{"compound": "Al₃Mn₄Cr₂", "space_group": "P3̄m1, trigonal", "method": "PET-OMat-S (machine-learned potential)", "bulk modulus [GPa]": 148}